crystal; symmetry; functional; average volume per atom [Å³ per atom]
Ho2GdOsNi; C2/m; PBE+U; 23.4